Simulation summary

[r2SCAN meta-GGA] La2Au15Sn2 (#166): volume = 20 Å³/atom
[r2SCAN meta-GGA] Fe3Rh (#71): volume = 13 Å³/atom